DFT results

## wurtzite GaN (P63mc), Zn on Ga's site next to Zn on Ga's site, charge 0, spin 1, about Cs symmetry
r2SCAN on HSE06 geometries results
remark: probably depends on the cell's size
spin population summed over all Ga atoms: -0.06 electrons
spin population summed over all N atoms: 1.95 electrons
spin population summed over all Zn atoms: 0.10 electrons

## MgO (Fm-3m), Ga on Mg's site next to Na on Mg's site, charge -1, spin 1/2, about C2v symmetry
PBEsol on HSE06 geometries results
remark: this charge is never the stable one
spin population summed over all Ga atoms: 0.32 electrons
spin population summed over all Mg atoms: 0.16 electrons
spin population summed over all Na atoms: 0.00 electrons
spin population summed over all O atoms: 0.52 electrons

## HfZrO4 (Pc), Ga on Hf's site next to Sc on Hf's site, polar orthorhombic phase, Hf and Zr in alternate (001) planes, charge -1, spin 1/2, about C1 symmetry
r2SCAN on HSE06 geometries results
remark: this charge is never the stable one
spin population summed over all Ga atoms: -0.01 electrons
spin population summed over all Hf atoms: 0.00 electrons
spin population summed over all O atoms: 1.03 electrons
spin population summed over all Sc atoms: -0.01 electrons
spin population summed over all Zr atoms: -0.02 electrons